Calculated properties

## tetragonal Au2CaAs2 (I4/mmm, tetragonal)
WC results
computed E_gap: 0.00 eV

## Ag2ZnPbTe4 (I-42m), at 4 GPa
MACE-MPA-0 (machine-learned potential) results
remark: without LO-TO splitting
maximum zone-center phonon frequency (no LO-TO splitting): 201 1/cm

## tetragonal SnIn2ZnAs4 (I-42m, tetragonal)
r²SCAN50 results
computed E_gap: 2.53 eV

## tetragonal NiW2Ta3 (P4/mmm, tetragonal)
SOGGA results
mean density of states in a window of roughly ±0.2 eV centred on E_F: 1.035 states/eV per atom

## monoclinic ordered Sr2Zn0.5Cd0.5Bi2 (Cm, monoclinic), (001) biaxial strain, ε_∥ = +3.6%, ε_⊥ = 0
MACE-MPA-0 (machine-learned potential) results
remark: without LO-TO splitting
maximum zone-center phonon frequency (no LO-TO splitting): 122 1/cm

## tetragonal NiTi2La (P4/mmm, tetragonal), lattice fixed to that of LaSc2Ni
HSE06 results
computed E_gap: 0.00 eV

## tetragonal RhFeBaP2 (I-4m2, tetragonal)
PBEsol results
remark: without LO-TO splitting
maximum zone-center phonon frequency (no LO-TO splitting): 405 1/cm

## orthorhombic AlGa2CuLa (Imm2, orthorhombic)
r²SCAN results
ρ_calc: 6.402 g/cm³
mean nearest-neighbour distance: 2.589 Å
cell length a: 4.236 Å
lattice parameter b: 4.258 Å
cell parameter along the c axis: 10.61 Å
average distance from the Cu site to its 5 nearest neighbors: 2.453 Å